Computed values

Task: estimate the revTPSS result for Ge7C (P3m1, No. 156) (remark: doubtful).
Answer: density of states within about 0.2 eV of the Fermi energy 0.082 states/eV per atom

Q: What does DFT-r2SCAN give for TaHfN2 (P-3m1, No. 164)?
A: The density of states within about 0.2 eV of the Fermi energy is 0.403 states/eV per atom and the Fermi velocity averaged over the Fermi surface is 4.934 10⁵ m/s.

Q: What does DFT (LDA) give for HfCuN2 (P3m1, No. 156) (-4.5% [0001] uniaxial strain, lateral dimensions fixed)?
A: The density of states within about 0.2 eV of the Fermi energy is 0.799 states/eV per atom, the Fermi velocity averaged over the Fermi surface is 2.768 10⁵ m/s and the strain-induced change in total energy is 30.59 meV atom⁻¹.

Task: estimate the DFT (LDA) result for Sn2Sc (Fd-3m, No. 227).
Answer: density of states within about 0.2 eV of the Fermi energy 1.175 states/eV per atom

Q: What does DFT-r2SCAN give for TlAuTe2 (I-4m2, No. 119) (-1.5% biaxial strain parallel to (001))?
A: The density of states within about 0.2 eV of the Fermi energy is 0.522 states/eV per atom, the Fermi velocity averaged over the Fermi surface is 6.053 10⁵ m/s, the strain-induced change in total energy is 1.357 meV atom⁻¹ and the average in-plane stress (tensile positive) is -0.544 GPa.

Q: What does DFT-PBE give for RhRu (R-3m, No. 166)?
A: The density of states within about 0.2 eV of the Fermi energy is 1.076 states/eV per atom and the Fermi velocity averaged over the Fermi surface is 5.985 10⁵ m/s.

Task: estimate the vdW-DF-C09 result for HgSnS2 (P4/mmm, No. 123).
Answer: density of states within about 0.2 eV of the Fermi energy 0.217 states/eV per atom

Q: What does WC give for PtLi2 (P6/mmm, No. 191)?
A: The density of states within about 0.2 eV of the Fermi energy is 0.229 states/eV per atom, the Fermi velocity averaged over the Fermi surface is 8.187 10⁵ m/s, the direction-averaged Drude plasma frequency is 5.868 eV, the free-carrier plasma energy in the ab plane is 3.897 eV, the ω_p ∥ c is 8.541 eV and the directionally averaged resistivity–mean free path product is 13.15 10⁻¹⁶ Ω m².

Q: What does DFT-PBE give for InAu2 (P63/mmc, No. 194)?
A: The density of states within about 0.2 eV of the Fermi energy is 0.285 states/eV per atom.

Q: What does PW91 give for Ir2Pd2GeSi3 (Pm)?
A: The density of states within about 0.2 eV of the Fermi energy is 0.238 states/eV per atom.

Task: estimate the DFT-PBEsol result for BiLa2 (I4/mmm, No. 139) (under biaxial strain of +2.25% in the (001) plane, other dimensions fixed).
Answer: density of states within about 0.2 eV of the Fermi energy 1.404 states/eV per atom, strain-induced change in total energy 10.68 meV atom⁻¹ and average in-plane stress (tensile positive) 2.374 GPa

Q: What does DFT-PBEsol give for Bi3In2Ag2Au3 (C2/m, No. 12) ([100]–[010] shear strain: +1.5%) (remark: doubtful: the k-mesh, or the interpolation on it, may be too coarse)?
A: The density of states within about 0.2 eV of the Fermi energy is 0.426 states/eV per atom.